DFT results

harmonic transition-state theory on RPBE//rev-vdW-DF2 run on the reaction Ru(C6H6)(chd)* → Ru(C6H6)* + chd* on Ru(0001) precovered with 1.3 chd per nm², 1.59 nm² cell, chd: 1,3-cyclohexadiene (remark: the search may have missed a lower arrangement of the layer; only an estimate, as no saddle converged; may be too fast, as any rise to the separated fragments isn't counted) finished: log10 γ (reaction probability per gas-phase collision with the surface, no blocking by the layer, 300 °C) = -41.8
harmonic transition-state theory on optB88-vdW//rev-vdW-DF2 run on the reaction O2* → 2 O* on Rh(111) precovered with 11.9 O per nm², 1.01 nm² cell (remark: the same calculation in rev-vdW-DF2 missed its lab check on clean surfaces' barriers; any barrier to entering the layer is left out) finished: log10 γ (reaction probability per gas-phase collision with the surface, no blocking by the layer, 300 °C) = -4.4
harmonic transition-state theory on optB88-vdW//rev-vdW-DF2 run on surface reaction CH3OH_ads → CH3O_ads + H_ads on Mo(110) with 2.7 × 10¹⁴ cm⁻² of preadsorbed CH2CHCH2, 1.12 nm² cell (remark: the same calculation in rev-vdW-DF2 missed its lab check on clean surfaces' barriers; any barrier to entering the layer is left out) finished: log10 γ (reaction probability per gas-phase collision with the surface, no blocking by the layer, 300 °C) = 0.0
harmonic transition-state theory on RPBE//rev-vdW-DF2 run on the reaction Cu(hfac)(vtms)* → Cu(vtms)* + hfac* on Al-terminated θ-CuAl2(001) precovered with 15.9 Al per nm², 1.83 nm² cell, hfac: hexafluoroacetylacetonate, vtms: vinyltrimethylsilane, SiC5H12 (remark: the saddle has no imaginary mode on a rigid slab; the surface itself rearranges; may be too fast, as any rise to the separated fragments isn't counted) finished: log10 of the reaction probability per gas-surface collision at 300 °C = -1.7